compound; symmetry; functional; total magnetic moment per atom [μB/atom]
Ba4InTe5; I4; r²SCAN+rVV10; 0.00